Simulation summary

formula & space group & case & theory & remark & result \\
\hline
a-Al$_2$O$_3$ with a surface OH coverage of 7.2 per nm² & - & reaction O-[C3H7Cl2Si]* + MoCl5 → O-MoCl4* + [C3H7Cl2Si]Cl at a full inhibitor layer of trichloro(propyl)silane (bound by Si(nPr)Cl3 + H* → SiC3H7Cl2* + HCl; 2.7 per nm²), 1.11 nm² cell & HSE06-D3(BJ)//r2SCAN+rVV10 & not checked against measurements; one patch of a glass that a learned potential made; the slab has a lower form & TS energy relative to separated reactants 0.58 eV; activation barrier from the adsorbed state 1.62 eV; reaction energy from the separated reactants to the adsorbed products -0.61 eV; reaction energy including product desorption, relative to the separated reactants -0.36 eV \\
P-doped silica glass (PSG, atomic P/Si = 1/8, Si$_{32}$P$_4$O$_{74}$ supercell) & - & one HF molecule, at one cell's lowest site, centred 2.43 Å from the nearest atom of the undisturbed glass, closest contact H to O 1.53 Å & PBE0-D3(BJ) on r2SCAN+rVV10 geometries & not checked against measurements; the glass is a bond-switching model & E(host + dissolved gas) − E(host) − E(free gas) -0.69 eV \\
zircon (ZrSiO$_4$) & - & defect pair of a missing O atom and a H interstitial defect, in its lowest form at each charge & DD-r2SCAN & the supercell may bias an open shell's anisotropy; not checked against measurements & lowest diagonal component of the elastic dipole tensor in its principal axes, for charge state -2 and a Fermi level at the valence band edge (positive if it swells the crystal) -2.4 eV; middle principal elastic dipole moment at charge -2, Fermi level at VBM (sign convention: positive expands the crystal) 5.1 eV; largest principal value of the elastic dipole tensor in charge state -2 with the Fermi level at the VBM (positive for lattice expansion) 11.9 eV \\
In-Ga-Zn oxide (amorphous, 1:3:2 metal atomic ratio) & - & Zn atom (bonded to 4 O; 3.76 Å from the defect) at an O vacancy (charge +2; the missing O was bonded to 1 Ga and 2 Zn; nearest metals Zn at 2.4 Å, Zn at 2.6 Å, Ga at 2.8 Å, Ga at 3.4 Å and Ga at 3.4 Å) & r2SCAN & not checked against measurements; a learned potential made the glass; without the cell's charged background, about 0.2 eV higher per unit of positive charge; with the core hole its sign may differ & initial-state Zn 1s core-level shift (CLS) from the mean Zn binding energy in the defect-free film 0.10 eV; Zn 1s binding energy shift in the initial-state approximation, relative to the same atom without the defect -0.06 eV \\
Ru(0001) with 1 ML of H in fcc sites & - & Sn atom (in C6H18N3Sn; bonded to 3 N, and to Ru of the surface) of reacted Sn(NMe2)4 (split into C6H18N3Sn (on Ru) and C2H7N (with H from the slab, with no bond to the surface)), coverage 0.99 per nm² & r2SCAN ΔSCF on r2SCAN+rVV10 geometries & its lab check passed, but had no case like this; its calibration, in a metal, may not carry over; other products may be lower & binding energy of the Sn 3d5/2 photoemission line (zero at the Fermi level, calibrated using one measured line) 485.25 eV \\
gas-phase ion-pair formation e⁻ + HfF4(thf) → HfF4⁻ + THF⁺ + e⁻ & - & thf: tetrahydrofuran & B2GP-PLYP-D3(BJ)//ωB97X-D3(BJ) & not checked against measurements & thermodynamic threshold (T = 0 K) 10.05 eV \\
Langmuir–Hinshelwood step HCl* + O* → OH* + Cl* on Si-terminated tetragonal WSi$_2$(112) & - & - & optB88-vdW//rev-vdW-DF2 & not checked against measurements; the surface itself rearranges & ΔE$_{rxn}$ (species adsorbed separately) -1.69 eV \\
third intermediate in the aqueous cleavage of the Si-N bond of Si(NH2)3-N(CH3)SiH3 (a cluster model of SiCN) by OH⁻ & - & 3 further explicit waters, etchant at 1 mol/L, associative path; at this point: adduct & ωB97M-V/SMD//B3LYP-D4 & - & WBI of the Si–N bond to the leaving group 0.44; q$_{IAO}$(central Si) 1.71 e; net atomic charge of the leaving N from IAO population analysis -0.82 e; Wiberg bond index (WBI) for the new Si-O bond 0.70 \\
Hf$_{0.5}$Zr$_{0.5}$O$_2$ with the monoclinic P21/c structure, Dy acceptors on 12.5% of the cation sublattice, O-site vacancies (3.12%) providing charge compensation & - & stress-free, one quasi-random Hf14Zr14Dy4O62 cell & PBEsol & not checked against measurements & short lattice constant of the pseudocubic cell 5.161 angstrom; b$_{pc}$ (a$_{pc}$ ≤ b$_{pc}$ ≤ c$_{pc}$) 5.213 angstrom; longest pseudocubic lattice parameter 5.312 angstrom \\
perovskite CaTiO3 with 1 Al for Ti and 1 Ta for Ti in 8 formula units & - & lowest arrangement found, stress-free, space group P-1 & DD-PBE0 on r2SCAN+rVV10 geometries & not checked against measurements & calculated bandgap energy 3.90 eV \\
a free-standing (100) film of 8 cation layers cut from tetragonal (P42/nmc) ZrO2 & - & indexed on a 3.6 × 3.6 × 5.2 Å cell, with 1 × (O added as a peroxide) on each face per 37 Å² cell & HSE06 on r2SCAN+rVV10 geometries & not checked against measurements; it may have no barrier to the lower form; only metastable; the k-mesh can miss a band edge & average bulk-based EA of the two surfaces 1.96 eV \\
gaseous InCl(NEtMe)⁺ & - & singlet, rearranged, cation of: chloro(ethylmethylamido)indium & ωB97X-D3(BJ) & the ion is at best metastable & q$_{Hirshfeld}$(In) 0.61 e; q$_{Hirshfeld}$(Cl) 0.10 e \\
gas-phase reaction TiI4 + H2S → TiI3(SH) + HI & - & - & CCSD(T)//PBE0-D3(BJ) & not checked against measurements & enthalpy of reaction at 298 K 48.3 kJ mol⁻¹ \\
gas-phase dipolar dissociation e⁻ + TiCl$_3$(NH$_3$) → TiCl$_3$⁻ + NH$_3$⁺ + e⁻ & - & - & PBE0-D3(BJ)//ωB97X-D3(BJ) & not checked against measurements & thermodynamic threshold (T = 0 K) 9.25 eV \\
Sn_Si defect 3.1 Å beneath the Ni-terminated (100) surface of δ-Ni$_2$Si & - & axes b < a < c & rev-vdW-DF2 & - & height h of Sn above the top atoms of the bare surface -3.04 angstrom; displacement Δr of Sn from its nominal lattice site 0.05 angstrom; distance between Sn and the closest Ni atom 2.45 angstrom; Sn Bader charge 0.50 e; largest shift in a host atom's position 0.25 angstrom \\
Cd$_3$Y & Cmcm & r2SCAN structure, axes c < a < b & r2SCAN + spin-orbit coupling & - & specific Sharvin conductance, (001) plane 0.554 ×10¹⁵ S/m²; specific Sharvin conductance, (100) plane 0.402 ×10¹⁵ S/m²; specific Sharvin conductance, (010) plane 0.422 ×10¹⁵ S/m²; specific Sharvin conductance, (110) plane 0.409 ×10¹⁵ S/m²; specific Sharvin conductance, (101) plane 0.521 ×10¹⁵ S/m²; specific Sharvin conductance, (011) plane 0.544 ×10¹⁵ S/m² \\
fragmentation of cyclo[CH(SiH$_3$)CHCHCHCH] into cyclopentadienyl and SiH$_3$ (all species adsorbed) on the (021) plane of C49-TiSi$_2$ (Si termination, axes ordered a < c < b) & - & - & optB88-vdW//rev-vdW-DF2 & the same calculation in rev-vdW-DF2 missed its lab check; the barrier may be too low, as DFT didn't follow the whole path & E$_a$ from the adsorbed reactant 1.06 eV; saddle-point energy with respect to the gaseous reactant -0.44 eV \\
monoclinic hafnium(IV) oxide & - & Mo on the Hf site, charge -1, spin 3/2, about C1 symmetry, nucleus: Hf with 7 O at 2.05 to 2.24 Å, 3.16 Å from the atom with the most spin & DD-PBE0 on HSE06 geometries & - & ∫(ρ↑ − ρ↓) dV over the atom's Voronoi cell 0.003 electrons \\
Ge-alloyed polar Pca2₁ ZrO$_2$ with Ge on 6.25% of cation sites & - & stress-free, one quasi-random Zr30Ge2O64 cell, single domain, axis 1 the long one and 3 along the polarization as counted from fluorite & r2SCAN+rVV10 & not checked against measurements & elastic stiffness C$_{44}$ 78 GPa; elastic stiffness C$_{55}$ 63 GPa; elastic stiffness C$_{66}$ 101 GPa \\
MeOH adsorbed on bare rutile TiO2(110) & - & coverage 0.87 per nm², intact & ωB97M-V//r2SCAN+rVV10 & depends on the slab's thickness & energy of adsorption, negative when adsorption is favorable -1.37 eV \\
delta-ZrH2 & Fm-3m & r2SCAN structure & HSE06 + Boltzmann transport with a constant mean free path & the same calculation in r2SCAN missed its lab check; the lattice has imaginary phonons at 295 K in one or more functionals & apparent carrier concentration from the magnitude of the mean Hall coefficient at 295 K 2.91 ×10²² cm⁻³; carrier Hall mobility normalised to a mean free path of 1 nm at 295 K 1.60 cm²/(V s) \\
the gas-phase dissociative ionization e⁻ + InMe(dmp) → In(dmp)⁺ + CH3 + 2 e⁻ & - & dmp: 3-dimethylaminopropyl & B2GP-PLYP-D3(BJ)//ωB97X-D3(BJ) & not checked against measurements & thermodynamic threshold (T = 0 K) 7.42 eV \\
gaseous Ir(thd)(CO)⁻ & - & anion of: carbonyl(2,2,6,6-tetramethyl-3,5-heptanedionato)iridium & ωB97M-V//ωB97X-D3(BJ) & - & ground-state multiplicity 2 \\
native copper oxide modeled as Cu$_2$O(100) with 5.6 bridging OH nm⁻² & - & acetylacetone (enol) adsorbed, 1.43 nm² cell & transition-state theory on r2SCAN+rVV10 & not checked against measurements & E$_a$(molecular desorption, 250 °C) in the Arrhenius rate law 0.79 eV; base-10 logarithm of the Arrhenius A factor for non-dissociative desorption in s⁻¹ at 250 °C 17.7; 150 °C rate constant for desorption as the intact molecule, as log10(k/s⁻¹) 8.3; 250 °C rate constant for desorption as the intact molecule, as log10(k/s⁻¹) 10.1; 350 °C rate constant for desorption as the intact molecule, as log10(k/s⁻¹) 11.3; 450 °C rate constant for desorption as the intact molecule, as log10(k/s⁻¹) 12.2 \\